Mo2NbW3 (Imma), (010) surface, 9.5-Å-thick slab by HSE06 (remark: doubtful: it includes the strain energy of another functional's geometry) => surface energy γ 4.1 J m⁻²
NiPt4V5 (P4/mmm), (101) surface, 7.9-Å-thick slab by HSE06 => vacuum work function 4.5 eV
AlMgSn2Sr (I-4m2), Bi dopant on a Sn site, substituted fraction x = 1/10 by r2SCAN => average DOS within approximately ±0.4 eV of the Fermi level 0.315 states/eV per atom
Sn2Ta (P3112), neutral O interstitial, supercell size: 27 atoms, chemical potential limit: Ta-rich by PBEsol => E_f -1.1 eV
beta-Cl3CrRb by PBEsol (remark: not the ground state) => net spin moment 0.8 μB/atom
CGe5Si2 (Cmm2), neutral native Ge interstitial, 32-site supercell by optPBE-vdW => average DOS within approximately ±0.4 eV of the Fermi level 0.224 states/eV per atom
ordered PbSe0.6Te0.4 (Immm), (010) surface, 9.4-Å-thick slab by HISS+SOC => computed VBM–CBM gap 0.4 eV
BrCl3Cs2I2Ta (Fmm2) by r2SCAN => B_0 11 GPa
Al2IrRu3Ta2 (P4mm) by PBEsol => formation energy from the elements -0.6 eV/atom
Ga2In (Fd-3m), Pb dopant on an In site, substituted fraction x = 1/8 by BEEF-vdW (remark: doubtful) => average DOS within approximately ±0.4 eV of the Fermi level 0.485 states/eV per atom
CN5V2W4 (P3m1) by HSE06 => average DOS within approximately ±0.4 eV of the Fermi level 0.289 states/eV per atom
ordered HfS0.6SeTe0.4 (P3m1), neutral native Se interstitial, 45-site supercell by rVV10 => average DOS within approximately ±0.4 eV of the Fermi level 0.288 states/eV per atom
Sc3Ga3Al2N8 (P-4), neutral Li interstitial, 32-atom cell by HSE06 => computed largest gap near E_F 3.908 eV, computed HOMO-LUMO gap 0.000 eV
MoNb4 (I4/m) by MACE-MPA-0 (machine-learned potential) (remark: without LO-TO splitting) => ω_max(Γ) 214 cm-1
GeSi5V3 (C2) by PET-OMat-S (machine-learned potential) => formation energy from the elements -0.4 eV/atom
AuBa2La (P4mm), Ga dopant on an Au site, substituted fraction x = 1/8 by PBEsol => energy of substitution 0.5 eV
α-Ge3N4, Na dopant on a Ge site (site 2 of 2), substituted fraction x = 1/12 by MACE-MPA-0 (machine-learned potential) => energy of substitution 5.3 eV
CGe3Lu5 (P63/mcm), neutral Ge-on-C antisite, pure-element reservoirs, 36-atom supercell by BEEF-vdW (remark: doubtful: it includes the strain energy of another functional's geometry) => E_f 0.4 eV
Fe4TaZn (F-43m), Sc dopant on a Ta site, substituted fraction x = 1/4 by HSE06 => average DOS within approximately ±0.4 eV of the Fermi level 0.497 states/eV per atom, near-E_F spin polarization -26.45 %, net spin magnetic moment per cell 40.28 μB, highest spin moment of any atom 3.040 μB
TiHf2NbO8 (Cmmm), (100) surface, 10.1 Å film by MS-PBEl => vacuum work function 4.8 eV
BaAg2Ge2 (I4/mmm), (100) surface, 6.8 Å film by PBEsol+D3(BJ) => vacuum work function 3.7 eV
Ir3NbY2 (P63/mmc), Ta dopant on a Nb site, substituted fraction x = 1/6 by HSEsol => average DOS within approximately ±0.4 eV of the Fermi level 0.513 states/eV per atom
O4VY (I41/amd), Zn dopant on a vanadium site, substituted fraction x = 1/8 by TASK => net spin magnetic moment per cell 2.984 μB, highest spin moment of any atom 0.563 μB
MoTa3W2 (Cmmm) by N12 => average DOS within approximately ±0.4 eV of the Fermi level 0.771 states/eV per atom